Task: estimate the r2SCAN+rVV10 result for scandium aluminum nitride (ScAlN2) [Pmmn, no. 59].
Answer: calculated band gap Eg 1.25 eV

Q: What does DFT (PBE) give for hafnium tin oxide (HfSnO4) [P21/c, no. 14]?
A: The mean atomic volume is 12.7 Å^3/atom.